LAK on r²SCAN geometries predicts that an In atom (with a share of the trapped electrons; neighbours O at 2.16, 2.18, 2.18 and 2.21 Å; nearest metal In at 2.83 Å; 2.98 Å from the defect) at interstitial H (charge -1; as a hydroxyl; nearest metals In at 2.8 Å, In at 2.9 Å, Ga at 2.9 Å, In at 3.0 Å and In at 3.1 Å) in amorphous indium-gallium oxide (2:1 In:Ga) (remark: such values missed their lab check, which had only other elements; a learned potential made the glass; metals trap two of the electrons, and in HSE06 such forms are almost never as stable as charge +1; includes a lasting rearrangement of the glass) has a ¹¹⁵In NMR quadrupolar coupling parameter C_Q of 233 MHz and a η (EFG) of 0.72.